Computed values

compound & symmetry & system & functional & remark & E$_{form}$ [eV] \\
\hline
In4GaP3As2 & Cm & neutral P interstitial, 30-atom cell, from the pure elements & DFT (LDA) & doubtful: it includes the strain energy of another functional's geometry & 2.56 \\
zinc-blende GaSb & F-43m & neutral Sb-on-Ga antisite, 32-atom cell, Sb-rich & PBEsol+D3(BJ) & doubtful: it includes the strain energy of another functional's geometry & 1.23 \\
Al$_8$Cu$_4$Y & Immm, no. 71 & neutral Y on the Al site (Y$_{Al}$) (14-fold site), 26-site supercell, all Δμ = 0 relative to the elemental phases & SCAN & doubtful: it includes the strain energy of another functional's geometry & 1.15 \\
MoWN$_2$ & P3m1, no. 156 & neutral Mo on the W site (Mo$_{W}$), biaxially strained by +1% in the (0001) plane, supercell of 36 atoms, pure-element chemical potentials & optB88-vdW & doubtful: it includes the strain energy of another functional's geometry & -0.45 \\
LuCsS$_2$ & P6$_3$/mmc, no. 194 & neutral S monovacancy (V$_{S}$), 32-site supercell, all Δμ = 0 relative to the elemental phases & MACE-MPA-0 (machine-learned potential) & - & 4.15 \\
CdMgTe$_2$ & R3m, no. 160 & neutral Te monovacancy (V$_{Te}$) (next to 3 Cd and 1 Mg), 28-site supercell, all Δμ = 0 relative to the elemental phases & DFT (PBE) & - & 2.55 \\
CuKH$_3$ & I4/mcm, no. 140 & neutral H monovacancy (V$_{H}$) (1-fold site), 30-site supercell, all Δμ = 0 relative to the elemental phases & DFT (PBE) & - & 0.20 \\
RuPdSi4 & R-3m & neutral Si-on-Pd antisite, 24-atom cell, from the pure elements & DFT (PBEsol) & - & 1.54 \\
In$_6$P$_3$As$_2$Sb & P$\bar{4}$m2, no. 115 & neutral In on the As site (In$_{As}$), 24-site supercell, all Δμ = 0 relative to the elemental phases & MACE-MPA-0 (machine-learned potential) & - & 1.47 \\
Nb$_4$CN$_3$ & P$\bar{3}$m1, no. 164 & neutral N monovacancy (V$_{N}$) (site 2 of 2), 32-site supercell, all Δμ = 0 relative to the elemental phases & PET-OMat-S (machine-learned potential) & - & 2.06 \\
VMoS$_3$Se & P3m1, no. 156 & neutral S monovacancy (v$_{S}$) (site 3 of 3), 24-site supercell, all Δμ = 0 relative to the elemental phases & DFT (LDA) & doubtful: it includes the strain energy of another functional's geometry & 3.59 \\
shandite-type In$_2$Co$_3$S$_2$ & - & neutral N interstitial (N$_{i}$), 28-site supercell, all Δμ = 0 relative to the elemental phases & PET-OMat-S (machine-learned potential) & - & 1.43 \\
Ge$_7$Si$_5$ & R3, no. 146 & neutral Si monovacancy (V$_{Si}$) (site 3 of 5), Ge-rich case, periodic cell with 24 atoms & DFT (r2SCAN) & - & 3.19 \\
alpha-TeO$_2$ & - & neutral Cu interstitial (Cu$_{i}$), O-rich case, periodic cell with 24 atoms & DFT (PBEsol) & - & 2.78 \\
Si$_4$GeC$_3$ & P$\bar{4}$3m, no. 215 & neutral Ge on the Si site (Ge$_{Si}$), 32-site supercell, all Δμ = 0 relative to the elemental phases & DFT (PBEsol) & - & 0.78 \\
Al$_3$CuNi$_2$ & Cmmm, no. 65 & neutral Cu on the Ni site (Cu$_{Ni}$), 24-site supercell, all Δμ = 0 relative to the elemental phases & DFT (PBEsol) & - & 0.94 \\
SnCdAs$_2$ & R$\bar{3}$m, no. 166 & neutral native Cd interstitial (Cd$_{i}$), 28-site supercell, all Δμ = 0 relative to the elemental phases & TPSS & doubtful: it includes the strain energy of another functional's geometry & 1.04 \\
ferroelectric LiTaO3 & R3c & neutral Ta-on-Li antisite, 40-atom cell, from the pure elements & revPBE & doubtful: it includes the strain energy of another functional's geometry & 4.43 \\
rock-salt PbSe & Fm$\bar{3}$m, no. 225 & neutral native Pb interstitial (Pb$_{i}$), Pb-rich case, periodic cell with 32 atoms & DFT (r2SCAN) & doubtful & 2.88 \\
LiAlCo$_{4}$Se$_{8}$ & F-43m & $\mathrm{V_{Se}}^{×}$ center (next to 1 Al and 3 Co), 28-site supercell, all Δμ = 0 relative to the elemental phases & DFT (r2SCAN) & - & 3.28 \\
CoMnSb$_6$ & C2/m, no. 12 & neutral Co on the Mn site (Co$_{Mn}$), 32-site supercell, all Δμ = 0 relative to the elemental phases & MACE-MPA-0 (machine-learned potential) & - & -0.70 \\
Al$_2$AsPO$_8$ & I$\bar{4}$, no. 82 & neutral O monovacancy (V$_{O}$) (site 4 of 4), 24-site supercell, all Δμ = 0 relative to the elemental phases & AM05 & doubtful: it includes the strain energy of another functional's geometry & 2.73 \\
Mo$_4$Te$_3$S$_5$ & P1, no. 1 & neutral S monovacancy (V$_{S}$) (site 5 of 5), 24-site supercell, all Δμ = 0 relative to the elemental phases & optB88-vdW & doubtful: it includes the strain energy of another functional's geometry & 3.40 \\
beta-InSe & P6$_3$/mmc, no. 194 & neutral native Se interstitial (Se$_{i}$), -4.5% biaxial (0001) strain, 32-atom supercell, In-rich conditions & PBE+D3(BJ) & - & 1.19 \\
Ti$_2$N$_2$O & Cmc2$_1$, no. 36 & neutral O monovacancy (V$_{O}$), 30-site supercell, all Δμ = 0 relative to the elemental phases & DFT (r2SCAN) & doubtful: it includes the strain energy of another functional's geometry & 6.37 \\
W2S3Te & P3m1 & neutral W interstitial, 24-atom cell, from the pure elements & PBE+D3(BJ) & - & 4.30 \\
Si7Ge & Cm & neutral Ge vacancy, 32-atom cell, Si-rich & DFT (PBE) & - & 3.01 \\
In3Ga2As5 & Cm & neutral In-on-As antisite (site 5 of 5), 30-atom cell, from the pure elements & DFT (r2SCAN) & - & 2.11 \\
cubic perovskite HfBaS$_3$ & - & neutral Hf monovacancy (V$_{Hf}$), 40-site supercell, all Δμ = 0 relative to the elemental phases & DFT (PBE) & doubtful & 7.85 \\
GaInN$_2$ & Pmc2$_1$, no. 26 & neutral Ga monovacancy (V$_{Ga}$), 32-site supercell, all Δμ = 0 relative to the elemental phases & DFT (PBEsol) & - & 7.58 \\
GeBi3SbTe7 & P3m1 & neutral Te interstitial, 36-atom cell, from the pure elements & r²SCAN+rVV10 & doubtful & 1.76 \\
Mo$_3$WTe$_8$ & Pmm2, no. 25 & neutral Mo monovacancy (V$_{Mo}$) (site 1 of 3), 24-site supercell, all Δμ = 0 relative to the elemental phases & rVV10 & doubtful & 2.71 \\